Sc4SnC2Se (P-6m2); DFT-PBEsol; c33 207.7 GPa; c44 69.82 GPa; Hill-averaged Poisson ratio 0.223; longitudinal wave velocity of the polycrystalline aggregate 6.447 km/s; S-wave velocity of the polycrystalline material 3.848 km/s; θD^el 494.1 K
(001)-oriented lithium oxide surface (P42/mnm), 4.6 Å slab; SevenNet-0 (machine-learned potential); E_surf 1.09 J/m²
Au5Sn (R32), substitutional iridium on the gold site (Ir(Au)) (next to 10 Au and 2 Sn), substitution level 1/20; optB86b-vdW (remark: doubtful); mean density of states in a window of roughly ±0.4 eV centred on EF 0.355 states/eV per atom
Ti4SiC2As (P-6m2), neutral vacancy on the titanium sublattice (V(Ti)) (site 1 of 2), 32-atom host supercell; DFT-r2SCAN; mean density of states in a window of roughly ±0.4 eV centred on EF 0.440 states/eV per atom
Fe5RhPt2 (I4/mmm); PBEsol+DMFT; maximum PM-phase persistent d-shell moment 2.180 Bohr magnetons; largest instantaneous d-electron local moment 2.576 Bohr magnetons
enargite-type Cu3SbS4, substitutional chromium on the copper site (Cr(Cu)) (site 1 of 2), substitution level 1/12; GAM (remark: doubtful: it includes the strain energy of another functional's geometry); substitution energy 0.85 eV
Pd5Zn (P-62m); DFT-r2SCAN; enthalpy of formation -0.22 eV per atom
PdSnS4 (P-1); DFT (LDA); mean atomic volume 19.1 Å³ per atom
Sc3InO (R-3m), substitutional sulfur on the oxygen site (S(O)), substitution level 1/7; DFT (LDA); mean density of states in a window of roughly ±0.4 eV centred on EF 0.716 states/eV per atom
BaSrSH2 (C2/m); DFT-HSE06 (remark: doubtful: it includes the strain energy of another functional's geometry); energy relative to the composition-weighted average of Ba2SH2 and Sr2SH2 in their P-3m1 forms 11.76 meV/atom
Ti7NbMo2Ni2 (I4mm); HSEsol; mean density of states in a window of roughly ±0.4 eV centred on EF 0.914 states/eV per atom; energy relative to the composition-weighted average of Ti4MoNi and Nb4MoNi in their P4/mmm forms 7.383 meV/atom
Co2B (I4/mcm), Ge substituting for Co, 1 in 16; DFT-PBEsol; mean density of states in a window of roughly ±0.4 eV centred on EF 0.978 states/eV per atom; DOS spin polarization near EF -39.67 %; net spin magnetic moment per cell 11.25 Bohr magnetons; largest on-site spin moment 1.180 Bohr magnetons